Computed values

- m-ZrO2 (100) slab in vacuum (P21/c, 6 cation layers), adsorbate density 2 NH3/28 Å² on each face: LDA on r²SCAN+rVV10 geometries (remark: not checked against measurements) surface energy γ (mean of both faces, relative to the crystal and free NH3 at 0 K) 0.07 J/m^2, excess energy over the bulk monoclinic (P21/c) polymorph and free NH3 molecules at 0 K 21.3 meV per cation, E_ads per NH3 on the clean slab (negative if exothermic) -1.507 eV
- m-HfO2 (011) slab in vacuum (P21/c, 6 cation layers), nothing adsorbed on either face: r²SCAN+rVV10 (remark: not checked against measurements) surface energy γ (mean of both faces) 1.98 J/m^2, ΔE vs. bulk monoclinic (P21/c) 766.7 meV per cation, magnitude of the vacuum-level offset between the two faces 0.00 eV